First-principles data

DFT (r2SCAN) gives AgSrSi (P-6m2) a formation energy of -0.35 eV per atom. DFT (r2SCAN) gives SrSiOS2 (P2_12_12_1) a formation energy of -2.13 eV per atom. DFT-PBE predicts that YCo2Si (R-3m) has a formation energy of -0.49 eV per atom. DFT (r2SCAN) predicts that MgPtC2N2 (Immm) has a formation energy of -0.24 eV per atom. r²SCAN+rVV10 gives CdLa2Te4 (I-42d) a formation energy of -1.39 eV per atom. r²SCAN+U gives Li4Fe5MoO10 (P-1) a formation energy of -1.84 eV per atom. r²SCAN+rVV10 predicts that Ba2CdS3 (Cmc21) has a formation energy of -1.87 eV per atom. r²SCAN+rVV10 gives BeCu2I4 (I-4) a formation energy of -0.37 eV per atom. r²SCAN+rVV10 predicts that LaK2IO6 (Fm-3m) has a formation energy of -1.92 eV per atom. DFT-PBE predicts that Sr9Ag2As2S7 (R-3m) has a formation energy of -1.74 eV per atom. hybrid DFT (HSE06) gives WZnSrBaO6 (I-4) a formation energy of -2.49 eV per atom. DFT-PBE predicts that Lu2W3O12 (lutetium tungstate) (R32) has a formation energy of -2.66 eV per atom. DFT (r2SCAN) gives HfNi2Te2 (R-3m) a formation energy of -0.51 eV per atom. DFT (r2SCAN) predicts that Ta5ZrB4C4 (R-3m) has a formation energy of -0.77 eV per atom. DFT (r2SCAN) gives Fe4K3S8 (C2) a formation energy of -0.88 eV per atom. r²SCAN+rVV10 predicts that NpLuSe4 (Pmma) has a formation energy of -1.66 eV per atom. r²SCAN+rVV10 gives Th2K3Cl9 (P6_3/mmc) a formation energy of -2.22 eV per atom. DFT (r2SCAN) gives AlTi3N4 (Pm-3m) a formation energy of -1.70 eV per atom. DFT (r2SCAN) gives Sn4Ga2Mn6Mg (Amm2) a formation energy of -0.11 eV per atom. DFT (r2SCAN) predicts that TaLi2NaO4 (Pmn2_1) has a formation energy of -2.59 eV per atom. r²SCAN+U predicts that CoO2 (R-3m) has a formation energy of -0.83 eV per atom. DFT (r2SCAN) predicts that PtNiSr3O6 (R-3c) has a formation energy of -2.14 eV per atom. DFT (r2SCAN) gives Cs2GeI4Br2 (Imm2) a formation energy of -1.04 eV per atom. DFT-PBE predicts that In5AgSe8 (P-42m) has a formation energy of -0.50 eV per atom. DFT (r2SCAN) predicts that Bi3Pd6Sb (Pmm2) has a formation energy of -0.29 eV per atom. DFT-PBE predicts that VCrLiCl6 (Pnn2) has a formation energy of -1.33 eV per atom. hybrid DFT (HSE06) predicts that SnRbF3 (P6_3mc) has a formation energy of -2.52 eV per atom. DFT (r2SCAN) predicts that K2CoI4 (I-42m) has a formation energy of -1.03 eV per atom. r²SCAN+rVV10 predicts that full-Heusler AlCrCo2 has a formation energy of -0.20 eV per atom. DFT (r2SCAN) predicts that double perovskite CoSr2TeO6 has a formation energy of -2.13 eV per atom. DFT (r2SCAN) predicts that VBe2N3 (P-3m1) has a formation energy of -0.97 eV per atom. DFT (r2SCAN) predicts that EuClF (P-62m) has a formation energy of -3.39 eV per atom.